Calculated properties

- AcMgBiAs (I4/mmm): r2SCAN+rVV10 solar absorptance of a flat surface 50 %, plasmonic quality factor −ε_1/ε_2 at 555 nm 0.00, reflectance at 555 nm 35 %, daylight transmittance at a film thickness of 10 nm 44 %, variation of reflectance R with polarisation at 555 nm 13 points, ω_p,mid/ω_p,max (principal values) 1
- Hf₃Cd₂B₄ (P-3m1): r2SCAN+rVV10 solar absorptance of a flat surface 40 %, plasmonic quality factor −ε_1/ε_2 at 1064 nm 0.16, reflectance at 1064 nm 66 %, daylight transmittance at a film thickness of 10 nm 21 %, variation of reflectance R with polarisation at 1064 nm 15 points
- SrRu₂Sb₂ (I4/mmm): r2SCAN solar absorptance of a flat surface 53 %, plasmonic quality factor −ε_1/ε_2 at 633 nm 0.00, reflectance at 633 nm 46 %, daylight transmittance at a film thickness of 10 nm 30 %, variation of reflectance R with polarisation at 633 nm 9 points, ω_p,mid/ω_p,max (principal values) 0.72
- Pd₂Te (Fm-3m): r2SCAN solar absorptance of a flat surface 38 %, plasmonic quality factor −ε_1/ε_2 at 633 nm 0.66, reflectance at 633 nm 47 %, daylight transmittance at a film thickness of 10 nm 65 %
- Pd2PtGa6 (P-3m1): r2SCAN solar absorptance of a flat surface 22 %, plasmonic quality factor −ε_1/ε_2 at 633 nm 2.01, reflectance at 633 nm 80 %, daylight transmittance at a film thickness of 10 nm 44 %, variation of reflectance R with polarisation at 633 nm 0 points, ω_p,mid/ω_p,max (principal values) 1
- Ba₈Pd₃ (R-3): r2SCAN solar absorptance of a flat surface 50 %, daylight transmittance at a film thickness of 200 nm 0.0 %, reflectance at 633 nm 45 %, plasmonic quality factor −ε_1/ε_2 at 633 nm 0.18, variation of reflectance R with polarisation at 633 nm 5 points
- Li₄CoH₄ (I4/m): r2SCAN+rVV10 solar absorptance of a flat surface 70 %, plasmonic quality factor −ε_1/ε_2 at 633 nm 0.00, reflectance at 633 nm 24 %, daylight transmittance at a film thickness of 10 nm 55 %, variation of reflectance R with polarisation at 633 nm 32 points
- PtCuBi (F-43m): r2SCAN+rVV10 solar absorptance of a flat surface 37 %